DFT results

Task: estimate the MACE-MPA-0 (machine-learned potential) result for orthorhombic zinc indate [#62] (-1.2% uniaxial strain along [100]).
Answer: E(ε) − E(0) 0.974 meV atom⁻¹ and applied uniaxial stress (σ > 0 for tension) -1.900 GPa

Task: estimate the GGA-PBEsol result for Y3In4AlN8 [C222] (+1.5% uniaxial strain along [100]).
Answer: E(ε) − E(0) 1.955 meV atom⁻¹ and applied uniaxial stress (σ > 0 for tension) 3.367 GPa

Task: estimate the rigid-ion Morse (force field) result for cubic BaZrO3 [Pm-3m] (+2% biaxial strain in the (110) plane).
Answer: E(ε) − E(0) 11.93 meV atom⁻¹ and direction-averaged in-plane stress σip (positive for tension) 6.255 GPa

Task: estimate the GGA-PBEsol result for RbKS3 [Cmc21] (+3% uniaxial strain along [001]).
Answer: E(ε) − E(0) 1.049 meV atom⁻¹ and applied uniaxial stress (σ > 0 for tension) 0.431 GPa

Task: estimate the PET-OMat-S (machine-learned potential) result for CrCo2Al [Fm-3m] (+0.8% biaxial strain in the (001) plane).
Answer: E(ε) − E(0) 1.108 meV atom⁻¹ and direction-averaged in-plane stress σip (positive for tension) 1.940 GPa

Task: estimate the rev-vdW-DF2 result for W2Mo2S3Te5 [Pm] (-3.6% biaxial strain in the (001) plane, other dimensions held) (remark: doubtful).
Answer: E(ε) − E(0) 40.10 meV atom⁻¹

Task: estimate the GGA-PBE result for trigonal Ge4 Si5 Sn3 [#156] (-0.5% biaxial strain in the (0001) plane).
Answer: E(ε) − E(0) 0.598 meV atom⁻¹ and direction-averaged in-plane stress σip (positive for tension) -0.733 GPa

Q: What does GGA-PBEsol give for tetragonal Ba3 Nb1 O7 Rh1 [#107] (+2.4% biaxial strain in the (100) plane, other dimensions held)?
A: The E(ε) − E(0) is 13.37 meV atom⁻¹ and the direction-averaged in-plane stress σip (positive for tension) is 5.924 GPa.